[PET-OMat-S (machine-learned potential)] tetragonal Au2NiSc3 (P4/mmm, #123), Cu-on-Ni substitution, on 1 of 4 sublattice sites: energy of substitution = 0.44 eV
[PET-OMat-S (machine-learned potential)] LiTlPb2O6 (R3), In substituting for Pb (site 2 of 2), 1 in 8: energy of substitution = -0.48 eV
[DFT (PBEsol)] enargite AsCu3S4, P-on-S substitution (site 2 of 3), on 1 of 16 sublattice sites: energy of substitution = 0.79 eV
[DFT (r2SCAN)] tetragonal Mo3Ta5 (I4mm, #107), W-on-Ta substitution (site 1 of 4), on 1 of 20 sublattice sites: energy of substitution = 0.01 eV
[DFT (r2SCAN)] Ir5Rh (Amm2), Ag substituting for Rh, 1 in 6: energy of substitution = 1.39 eV
[PET-OMAD-S (machine-learned potential)] trigonal C6Hf3NbTa2 (P3m1, #156), Zr-on-Hf substitution (site 2 of 3), on 1 of 9 sublattice sites: energy of substitution = 0.15 eV
[AM05] Mg3Cd2HgS6 (P3m1), Au substituting for Hg, 1 in 4 (remark: doubtful: it includes the strain energy of another functional's geometry): energy of substitution = 1.22 eV
[DFT (PBEsol)] tetragonal MgSe4SiTl2 (I-42m, #121), Bi-on-Se substitution, on 1 of 16 sublattice sites (remark: doubtful): energy of substitution = 2.25 eV
[hybrid DFT (HSE06)] tetragonal Al3Co2 (I4/mmm, #139), Zn-on-Co substitution, on 1 of 10 sublattice sites (remark: doubtful): energy of substitution = 1.15 eV
[rev-vdW-DF2] tetragonal CaIr4Si4Zr (P4/mmm, #123), Pt-on-Ir substitution, on 1 of 12 sublattice sites (remark: doubtful: it includes the strain energy of another functional's geometry): energy of substitution = 0.05 eV
[DFT (r2SCAN)] monoclinic AgCrF2Te (P2/m, #10), Cl-on-F substitution, on 1 of 12 sublattice sites: energy of substitution = 2.44 eV
[hybrid DFT (HSE06)] Ni3C (R-3c), Ir substituting for Ni, 1 in 24: energy of substitution = 0.32 eV
[PET-OMat-S (machine-learned potential)] monoclinic Cu2LiP2Tb (C2/m, #12), Cd-on-Li substitution, on 1 of 4 sublattice sites: energy of substitution = 2.08 eV
[r2SCAN+D3(BJ)] orthorhombic GeO8TiZr2 (C222, #21), vanadium-on-Ti substitution, on 1 of 4 sublattice sites (remark: doubtful: it includes the strain energy of another functional's geometry): energy of substitution = 2.47 eV
[DFT (PBEsol)] MgScPt (P31m), Pd substituting for Pt (next to 6 Mg and 3 Sc), 1 in 18: energy of substitution = 0.70 eV
[DFT (r2SCAN)] PdSi2P3 (Imm2), C substituting for P (next to 2 Pd and 2 Si), 1 in 15: energy of substitution = 1.79 eV
[optB88-vdW] tetragonal AsPSc2 (P4/mmm, #123), Sb-on-As substitution, on 1 of 8 sublattice sites: energy of substitution = 1.47 eV
[HSE06+D3(BJ)] monoclinic AuCuF5 (C2/c, #15), Cl-on-F substitution (next to 1 Au), on 1 of 20 sublattice sites (remark: doubtful: it includes the strain energy of another functional's geometry): energy of substitution = 1.08 eV
[r2SCAN+SOC] monoclinic AlAs2In4P3 (Cm, #8), Ge-on-As substitution, on 1 of 6 sublattice sites (remark: doubtful): energy of substitution = 1.71 eV
[PET-MAD-S 1.6 (machine-learned potential)] Sn5SiGe6 (P1), Ga substituting for Sn (next to 3 Ge and 1 Sn), 1 in 10: energy of substitution = -0.28 eV
[MACE-MPA-0 (machine-learned potential)] Ba2LaPd4Sn3 (C222), Sr substituting for Ba, 1 in 6: energy of substitution = -0.03 eV
[DFT (r2SCAN)] rhombohedral Cr2O6ScV (R3, #146), Zn-on-Cr substitution (site 1 of 2), on 1 of 8 sublattice sites (remark: doubtful): energy of substitution = 1.85 eV
[r2SCAN+SOC] CaF2-type CoSi2, Ti-on-Si substitution, on 1 of 16 sublattice sites: energy of substitution = -0.12 eV
[GAM] orthorhombic GeLaPd2 (Pnma, #62), Cu-on-Pd substitution, on 1 of 16 sublattice sites (remark: doubtful: it includes the strain energy of another functional's geometry): energy of substitution = 1.63 eV